Simulation summary

Q: What does RPA+ on HSE06's orbitals give for interstitial Ti (Ti_i) diffusion in β-Si3N4 (2+ charge state, unpaired electrons: 2) (remark: this method missed its lab check)?
A: The migration energy along the [0 0 1] direction is 0.66 eV.

Q: What does hybrid DFT (HSE06) give for interstitial Zr (Zr_i) diffusion in bixbyite Sc2O3 (Ia-3) (4+ charge state)?
A: The barrier to long-range migration in three dimensions is 2.71 eV.

Q: What does DFT (r2SCAN) give for Hf migration by the interstitial mechanism in ZrSiO4 (I41/amd) (zircon-type, charge +2) (remark: In r2SCAN a form with the displaced host atom further from the guest, or the host further rearranged, lies up to 0.1 eV below the lowest compact form)?
A: The migration energy along [0 0 1] is 0.51 eV and the three-dimensional diffusion barrier (upper limit) is 2.07 eV.

Task: estimate the r²SCAN on a learned potential's paths result for Ag vacancy migration in AlAg5Pd2 (Pbam) (path: the easiest).
Answer: migration energy 0.33 eV